* Au2SeS (Cm): r2SCAN+rVV10 5d orbital population per Au atom (occupied states) 9.4, mean energy of the filled gold 5d states measured from the valence band edge -3.75 eV, 4p orbital population per Se atom (occupied states) 4.4, mean energy of the filled selenium 4p states measured from the valence band edge -3.36 eV, 3p orbital population per S atom (occupied states) 4.6, mean energy of the filled sulfur 3p states measured from the valence band edge -3.51 eV
* Ti3Ni12Al (P4/mmm): r²SCAN 3d orbital population per Ti atom (occupied states) 3.0, centre of gravity of the occupied Ti 3d states with respect to the Fermi energy -2.82 eV, 3d orbital population per Ni atom (occupied states) 8.9, centre of gravity of the occupied Ni 3d states with respect to the Fermi energy -2.11 eV, 3p orbital population per Al atom (occupied states) 2.5, centre of gravity of the occupied Al 3p states with respect to the Fermi energy -4.29 eV